[PBEsol] RhAgF6 [R-3], Sb substituting for Ag, 1 in 4: energy of substitution = -3.93 eV
[LDA] (101̄1) InCu₂Ag₂ surface [R3̄m, no. 166], 7.5 Å film (remark: doubtful: it includes the strain energy of another functional's geometry): surface energy = 0.97 J/m^2
[PBEsol+DMFT] V₅TiS₆ [P3̄1m, no. 162]: highest long-lived on-site d-electron moment in the paramagnetic (PM) phase = 0.613 μB, largest equal-time local magnetic moment of any d shell = 2.007 μB, m*/m_band = 1.597
[r²SCAN] SnNb₃S₆ [P6₃22, no. 182]: DOS near E_F (about ±0.4 eV) = 0.327 states/eV per atom
[PBEsol+DMFT] rhombohedral NiLaO₃, vanadium dopant on a Ni site, 1 in 8: highest long-lived on-site d-electron moment in the paramagnetic (PM) phase = 1.591 μB, largest equal-time local magnetic moment of any d shell = 1.741 μB
[HSE06+D3] Hf₃S₅Se [Cm, no. 8]: a-axis length = 13.72 Å, b-axis lattice constant = 3.636 Å, lattice constant c = 8.770 Å, density = 6.143 g/cm^3, mean nearest-neighbour distance = 2.538 Å, β (conventional cell) = 106.8 deg
[r²SCAN] Ag5F3Br2 [C2/m], (100) surface, 5.1 Å film: surface energy = 0.30 J/m^2
[r²SCAN] SnAuMg₄ [R3̄m, no. 166], Mn dopant on a Mg site (10-fold site), 1 in 16: DOS near E_F (about ±0.4 eV) = 0.373 states/eV per atom, spin polarization ratio near the Fermi energy = -6.42 %, maximum spin magnetic moment on a single atom = 4.412 μB
[PBEsol] PbNi₃ [Pm3̄m, no. 221]: mean atomic volume = 13.2 Å³ per atom
[r²SCAN] FeIr4ZnGa2 [P4/mmm], neutral Zn vacancy, 32-atom cell, from the pure elements: energy of formation = 1.74 eV
[r²SCAN] FePdCl₄ [I4̄, no. 82]: computed HOMO-LUMO gap = 0.017 eV
[r²SCAN] Al₅GaNi₆ [Cmmm, no. 65]: mean atomic volume = 11.8 Å³ per atom
[HSE06] (010) ordered Ga₀.₅Al₀.₅N surface [Pna2₁, no. 33], 15.7 Å film: valence band maximum below the vacuum level = 6.61 eV
[PET-OMAD-S (machine-learned potential)] ordered GaAlSTe₀.₅Se₁.₅ [P1, no. 1]: G_Hill = 20.78 GPa, aggregate Young's modulus Y (VRH) = 50.57 GPa, maximum phonon frequency at Γ (simulation cell) = 462.3 cm-1, mixing enthalpy with respect to Cc GaAlSSe₂ and Cc GaAlSTe₂ = 2.046 meV/atom, ν_H = 0.217, longitudinal sound speed in the polycrystalline material = 3.703 km/s
[rSCAN] NbTa₂Si₂ [P4/mbm, no. 127]: DOS near E_F (about ±0.4 eV) = 0.528 states/eV per atom
[PET-MAD-S 1.6 (machine-learned potential)] WTa₂ZrC₄ [I4̄m2, no. 119]: mean atomic volume = 11.3 Å³ per atom
[AM05] ordered Hf₀.₂₅Zr₀.₇₅SeH₂ [R3m, no. 160]: mean atomic volume = 11.8 Å³ per atom
[WC] Cs₂SeTeS [Cc, no. 9] (remark: doubtful: it includes the strain energy of another functional's geometry): enthalpy of formation = -0.77 eV atom⁻¹
[HSE06] PtZr₄Si [P4/mcc, no. 124]: DOS near E_F (about ±0.4 eV) = 0.743 states/eV per atom
[r²SCAN] (100) Th₂NBiO surface [I4̄m2, no. 119], 4.1 Å film (remark: doubtful: it includes the strain energy of another functional's geometry): surface energy = 1.07 J/m^2
[HSE06] (100) PdPt₂B surface [Cmcm, no. 63], 6.7 Å film (remark: doubtful: it includes the strain energy of another functional's geometry): surface energy = 1.48 J/m^2
[HSE06] Ga₁₀AgLa₂ [C2/m, no. 12]: computed band gap E_g = 0.00 eV
[r²SCAN] VCdI4, sheet: electron affinity χ = 4.06 eV
[PBEsol] Pd₃Pt₂Y [R3̄m, no. 166]: enthalpy of formation = -0.59 eV atom⁻¹